formula  case  theory  remark  result
porous OSG (SiCOH) with CH3/Si = 2/3 (Si₂₇C₁₈O₄₅H₅₄ cell)  reaction Si-O + CH3OH → Si-OCH3 + H-O of one molecule with one Si-O bond, scission of a representative 1.61 Å bond, with 4 O around the attacked silicon and 2 Si subtending 143° at the leaving oxygen  r²SCAN+rVV10  the glass is a bond-switching model; the highest of 2 saddles; rough, as the saddle's unstable mode wasn't resolved  zero-point correction to the transition-state energy (relative to the free gas and the empty glass) 0.04 eV
glassy TiSi₂O₆  reaction Ti-O + NH3 → Ti-NH2 + H-O of one molecule with one Ti-O bond, at one 1.82 Å bond in a linkage with Ti–O–Si angle 140°, chosen for a low saddle-point energy, nearest neighbours 6 O for the attacked Ti and 1 Si plus 1 Ti for the leaving O  r²SCAN+rVV10  a learned potential made the glass; other bonds change too; the attacked bond doesn't fully break  zero-point correction to the transition-state energy (relative to the free gas and the empty glass) 0.04 eV; zero-point correction to the reaction energy (from the free gas and the empty glass) 0.12 eV
glassy In₂O₃  reaction In-O + NH3 → In-NH2 + H-O of one molecule with one In-O bond, for one 2.15 Å bond chosen as representative, with 5 O around the In under attack and 4 In around the leaving O, at 99°, 102° and 107° to the bond  r²SCAN+rVV10  a learned potential made the glass; other bonds change too; rough, as the saddle's unstable mode wasn't resolved; the attacked bond doesn't fully break  zero-point correction to the transition-state energy (relative to the free gas and the empty glass) 0.04 eV
amorphous Si₂N₂O with NH₂, OH and NH surface densities of 1.7, 3.4 and 3.4 nm⁻², respectively  etch step (*O)SiF3 + HCl(g) → *OH + SiClF3(g) (HCl breaking the last Si-O back bond; once the site has reacted with 2 HF; the site also has a dative bond to *NH2), reacting Si with initial Si–F 1.64, 1.64, 1.67 Å, Si–N 1.75 Å and Si–O 1.77 Å, 1.77 Å bond cleaved, 1.18 nm² supercell  r²SCAN+rVV10  one patch of a glass that a learned potential made; one site of one small amorphous model; the reference surface relaxed to a lower form; the surface is metastable, as it has a lower form  zero-point correction to the transition-state energy (relative to the separated reactants) -0.02 eV
silicon-rich amorphous SiN:H containing 13 at.% hydrogen (modeled as Si₅₂N₅₆H₁₆)  reaction Si-N + HCl → Si-Cl + H-N of one molecule with one Si-N bond, at one 1.73 Å bond picked as typical, with the attacked Si bonded to 1 H, 2 N and 1 Si, and the leaving N to 3 Si at angles of 108° and 127° to the bond  r²SCAN+rVV10  the glass is a bond-switching model; the highest of 2 saddles; rough, as the saddle's unstable mode wasn't resolved; the attacked bond doesn't fully break; a higher saddle may lie on the way  zero-point correction to the transition-state energy (relative to the free gas and the empty glass) 0.13 eV
amorphous silicon oxycarbide with 9% C and no H (modelled as Si42C10O64)  reaction Si-C + HBr → Si-Br + H-C of one molecule with one Si-C bond, at one 1.97 Å bond picked for a low product, with the attacked Si bonded to 3 O and 1 C, and the leaving C to 4 Si at angles of 100°, 110° and 111° to the bond  r²SCAN+rVV10  the glass is a bond-switching model; other bonds change too; the highest of 2 saddles; a higher saddle may lie on the way  zero-point correction to the transition-state energy (relative to the free gas and the empty glass) 0.11 eV
α-cristobalite SiO2(101) with 4.9 single silanols per nm²  etch step (*O)SiF2(CH3) + HF(g) + NH3(g) → *OH + NH3(g) + SiF3(CH3)(g) (HF breaking the last Si-O back bond, with NH3 as the proton's relay), 1.63 nm² cell  r²SCAN+rVV10  the saddle covers only a later part of the step  zero-point correction to the transition-state energy (relative to the separated reactants) 0.18 eV
glassy GeO₂  reaction Ge-O + HBr → Ge-Br + H-O of one molecule with one Ge-O bond, one site picked for a low-lying product, d(Ge–O) = 1.74 Å, ∠Ge–O–Ge = 136°, attacked Ge bound to 4 O, leaving O to 2 Ge  r²SCAN+rVV10  a learned potential made the glass; the attacked bond doesn't fully break  zero-point correction to the transition-state energy (relative to the free gas and the empty glass) 0.00 eV; zero-point correction to the reaction energy (from the free gas and the empty glass) 0.15 eV